hafnium zirconium oxide (Hf3ZrO8) (I-42m) by DFT-PBEsol -> density 9.610 g/cm³, mean distance to the nearest neighbour 2.059 Å, lattice constant a 5.036 Å, lattice constant c 10.29 Å, mean distance from Hf to its 4 nearest neighbours 2.058 Å, mean distance from Zr to its 4 nearest neighbours 2.076 Å
Al-Co-Rh-Ni compound Al2CoRh3Ni2 (Fmmm) by DFT-r2SCAN (remark: doubtful) -> shear modulus (Hill average) 103.2 GPa, Young's modulus (Hill average) 265.9 GPa, highest zone-centre vibration of the computed cell 367.3 cm⁻¹, Poisson's ratio (Hill average) 0.288, longitudinal speed of sound in a polycrystal 6.224 km/s, transverse speed of sound in a polycrystal 3.396 km/s